r²SCAN+rVV10 gives the reaction B-N-H* + AlCl3 → B-N-AlCl2* + HCl (next cycle's ligand exchange; following N-H* + BCl3 → N-BCl2* + HCl and then N-BCl2* + NH3 → N-BCl(NH2)* + HCl and then N-BCl(NH2)* + NH3 → N-B(NH2)2* + HCl; the grafted B is bonded to one NH of the surface) on β-Si3N4(0001) terminated with 6.0 NH2 and 6.0 NH groups per nm² (1.50 nm² supercell) an E_HOMO (slab, vs. vacuum, after reaction, any gas product removed) of -5.64 eV, a post-reaction slab LUMO (vs. vacuum, any volatile product removed) of -1.38 eV and a difference in surface-normal dipole per cell, reacted surface without any gaseous product minus the step's starting surface (positive towards the vacuum) of -1.11 e Å.
LAK ΔSCF on r²SCAN geometries gives an O atom (bonded to 5 Al at 1.97 to 2.13 Å; 4.7 Å into the amorphous Al2O3 from the electrode's outer plane) in a stack of pair of Pt(111) electrodes separated by amorphous Al2O3 (remark: atoms' shifts narrowly missed their lab check; one small model of the interface; the shift's zero is unsure by a few tenths of an eV) an oxygen 1s binding energy minus its average over the amorphous Al2O3 region 3 to 5.5 Å away from the metal of 0.21 eV.
PBEsol ΔSCF on r²SCAN+rVV10 geometries predicts that a surface Cu atom (bonded to 11 Cu, and to Si of the adsorbate; 1.1 Å below the adsorbate-free surface's top heavy atom) beside the adsorbed product of the step SiH4 → SiH3* + H* on bare Cu(110) (coverage 0.93 per nm²) (remark: its lab check passed, but had no case like this; the product may have lower forms) has a Cu 2p3/2 core-level binding energy (CLBE, Fermi-level reference, aligned to one measured peak) of 933.05 eV and a Cu 2p3/2 chemical shift referenced to the substrate's own Cu 2p3/2 line of 0.24 eV.
HSE06 gives Y on Zr's site next to a vacancy of O in HfZrO4 [Pc] (polar orthorhombic phase, Hf and Zr in alternate (001) planes, charge +2, spin 1/2, on the O site with 1 Hf and 2 Zr at a mean 2.11 Å, about C1 symmetry, nucleus: O with 2 Hf at 2.03 to 2.19 Å and 1 Zr at 2.15 Å, 4.97 Å from the atom with the most spin) a p-orbital spin population in the atom's PAW sphere of 0.018 electrons.